First-principles data

| crystal | system | method | result |
|---|---|---|---|
| gaseous GeMe(NMe2) | name: (dimethylamido)(methyl)germanium | ωB97X-D3(BJ) | stockholder (Hirshfeld) charge on Ge 0.21 e; Hirshfeld charge of the methyl ligand -0.13 e; Hirshfeld (stockholder) charge on the dimethylamido moiety -0.08 e |
| gaseous GeCl2(NH2)2⁺ | doublet, cation of: diaminodichlorogermane | ωB97X-D3(BJ) | stockholder (Hirshfeld) charge on Ge 0.57 e; Hirshfeld charge on each Cl atom 0.00 e; Hirshfeld charge per amido ligand 0.22 e; Hirshfeld spin population on the Ge atom 0.01; Hirshfeld spin population per Cl atom 0.00; Hirshfeld spin population on each NH2 ligand 0.50 |
| gaseous GeMe3(CF3)⁺ | doublet, cation of: trimethyl(trifluoromethyl)germane | ωB97X-D3(BJ) | stockholder (Hirshfeld) charge on Ge 0.55 e; Hirshfeld group charge of each methyl ligand 0.05 e; trifluoromethyl group charge (Hirshfeld) 0.28 e; Hirshfeld spin population on the Ge atom 0.14; unpaired spin population on each methyl ligand from Hirshfeld analysis 0.03; CF3 Hirshfeld spin population 0.78 |
| gaseous Ge(vinyl)⁻ | triplet, anion of: vinylgermanium | ωB97X-D3(BJ) | stockholder (Hirshfeld) charge on Ge -0.56 e; total Hirshfeld charge on the vinyl (C2H3) moiety -0.44 e; Hirshfeld spin population on the Ge atom 1.68; Hirshfeld-integrated spin density ρs on the ethenyl group 0.32 |
| gaseous GeMe3(OAc) | name: (acetato)trimethylgermane | ωB97X-D3(BJ) | stockholder (Hirshfeld) charge on Ge 0.48 e; Hirshfeld group charge of each methyl ligand -0.08 e; Hirshfeld charge on the acetato ligand -0.27 e |
| gaseous GeF4(NCMe) | name: (acetonitrile)tetrafluorogermanium | ωB97X-D3(BJ) | stockholder (Hirshfeld) charge on Ge 0.68 e; least positive Hirshfeld partial charge among the fluorine atoms -0.24 e; max. Hirshfeld charge on one F atom -0.22 e; Hirshfeld charge on the acetonitrile ligand 0.23 e |
| gaseous Ge(NMe2) | name: (dimethylamido)germanium | ωB97X-D3(BJ) | stockholder (Hirshfeld) charge on Ge 0.10 e; Hirshfeld (stockholder) charge on the dimethylamido moiety -0.10 e; Hirshfeld spin population on the Ge atom 0.89; Hirshfeld spin density on the NMe2 ligand 0.11 |
| gaseous GeH(NH2)3 | name: triaminogermane | ωB97X-D3(BJ) | stockholder (Hirshfeld) charge on Ge 0.46 e; Hirshfeld charge of the lone H atom attached to the central Ge atom -0.07 e; Hirshfeld charge per amido ligand -0.14 e |
| gaseous GeCl2(C2H4) | name: dichloro(ethylene)germanium | ωB97X-D3(BJ) | stockholder (Hirshfeld) charge on Ge 0.32 e; Hirshfeld charge on each Cl atom -0.21 e; Hirshfeld charge on the C2H4 ligand 0.11 e |
| gaseous GeH3(NCO)⁻ | doublet, anion of: (isocyanato)germane | ωB97X-D3(BJ) | stockholder (Hirshfeld) charge on Ge 0.04 e; least positive Hirshfeld partial charge among the hydrogen atoms -0.16 e; max. Hirshfeld charge on one H atom -0.12 e; Hirshfeld charge on the isocyanato ligand -0.65 e; Hirshfeld spin population on the Ge atom 0.62; lowest Hirshfeld spin population (Nα − Nβ) on one H atom 0.02 |
| gaseous GeHMeCl⁻ | singlet, anion of: chlorohydrido(methyl)germanium | ωB97X-D3(BJ) | stockholder (Hirshfeld) charge on Ge -0.15 e; Hirshfeld charge of the lone H atom attached to the central Ge atom -0.16 e; Hirshfeld charge of the methyl ligand -0.28 e; stockholder (Hirshfeld) charge on Cl -0.41 e |
| gaseous GeH2(thf)⁺ | doublet, cation of: dihydrido(tetrahydrofuran)germanium | ωB97X-D3(BJ) | stockholder (Hirshfeld) charge on Ge 0.48 e; net Hirshfeld charge on each monatomic H ligand of the central Ge 0.00 e; Hirshfeld charge on the tetrahydrofuran ligand 0.53 e; Hirshfeld spin population on the Ge atom 0.76; Hirshfeld spin on each terminal H bound directly to the central Ge 0.08; Hirshfeld spin population on the tetrahydrofuran ligand 0.07 |
| gaseous Ge(NMe2)3⁺ | singlet, cation of: tris(dimethylamido)germanium | ωB97X-D3(BJ) | stockholder (Hirshfeld) charge on Ge 0.67 e; Hirshfeld partial charge on each N(CH3)2 ligand 0.11 e |
| gaseous GeMeEt⁺ | doublet, cation of: ethyl(methyl)germanium | ωB97X-D3(BJ) | stockholder (Hirshfeld) charge on Ge 0.71 e; Hirshfeld charge of the methyl ligand 0.11 e; ethyl ligand charge (Hirshfeld) 0.18 e; Hirshfeld spin population on the Ge atom 0.66; Hirshfeld spin on the Me ligand 0.14; Hirshfeld spin population on the ethyl ligand 0.20 |
| gaseous GeMe2Br2 | name: dibromodimethylgermane | ωB97X-D3(BJ) | stockholder (Hirshfeld) charge on Ge 0.38 e; Hirshfeld group charge of each methyl ligand -0.04 e; Hirshfeld charge on each Br atom -0.15 e |
| gaseous GeMeCl | name: chloro(methyl)germanium | ωB97X-D3(BJ) | stockholder (Hirshfeld) charge on Ge 0.32 e; Hirshfeld charge of the methyl ligand -0.11 e; stockholder (Hirshfeld) charge on Cl -0.21 e |
| gaseous GeH(OH)3 | name: trihydroxygermane | ωB97X-D3(BJ) | stockholder (Hirshfeld) charge on Ge 0.56 e; Hirshfeld charge of the lone H atom attached to the central Ge atom -0.03 e; q_Hirshfeld per OH ligand -0.18 e |